Al₂Fe₃Si₃ in #2, substitutional Mo on the Al site (Mo_Al) (13-fold site), 1 in every 8 substituted by LAK (remark: doubtful) -> total magnetization of the cell 3 μ_B, highest spin moment of any atom 1.586 μ_B
AuBiSn in #156 by OFR2 -> density of states within about 0.2 eV of the Fermi energy 0.475 states/eV per atom, average Fermi velocity 10.61 10⁵ m/s
Cu₂Hf₃Zn₃ in #189, neutral Xe at an interstitial site (Xeᵢ), 24-atom supercell, referenced to the pure elements by r2SCAN+SOC (remark: doubtful: it includes the strain energy of another functional's geometry) -> defect formation energy 6.05 eV
Ru3PtNi2 in Pmma, (100) surface, 3.7 Å film by HSE06 (remark: doubtful: it includes the strain energy of another functional's geometry) -> surface energy σ 2.50 J m⁻²